Calculated properties

Rb2TlV2F7 (I4/mmm) by r2SCAN+U => magnetic moment per atom 0.00 μ_B/atom
Cs3NaNp2S6 (C2/m) by r2SCAN+rVV10 => volume 29.4 A^3/atom
AgAu2Al2 (P4/mbm) by DFT (r2SCAN) => interband part of Im ε(ω) at a photon energy of 3 eV 8.4, interband part of Im ε(ω) at a photon energy of 5 eV 2.9
Zr2PdCu2 (P4/mbm) by DFT (r2SCAN) => Zr 4d orbital occupancy per atom 3.1, Zr 4d-band center vs. E_F (occupied states) -2.22 eV, Pd 4d orbital occupancy per atom 9.3, Pd 4d-band center vs. E_F (occupied states) -3.19 eV, Cu 3d orbital occupancy per atom 9.6, Cu 3d-band center vs. E_F (occupied states) -3.83 eV